DFT results

We ran PBE0-D3(BJ)/SMD//B3LYP-D4 on the aqueous cleavage of the Si-O bond of SiF2-O in the ring SiF2O(SiH2O)2 (a cluster model of strained SiO2) by water (helped by H3PO4) (3 added explicit waters, c(etchant) = 1 mol/L, along the associative path) (remark: this method missed its lab check) and found that its G_rel of the reactant complex (RC) at 25 °C, with the infinitely separated reactants set to zero is 20.6 kJ/mol, its ΔG_TS1 relative to the sum of the isolated reactants (Si–O bond making, T = 25 °C) is 52.9 kJ/mol, its ΔG of the first intermediate (adduct) vs. separated reactants at 25 °C is 34.0 kJ/mol, its Gibbs free energy of the second intermediate (adduct) relative to the separated reactants at 25 °C is 39.7 kJ/mol and its Gibbs free energy change from the separated reactants to the product complex at 25 °C is 5.5 kJ/mol.